Calculated properties

Within r2SCAN meta-GGA, Mg3Nb6O11 (P-3m1) is found to have a computed minimum direct band gap of 1.00 eV.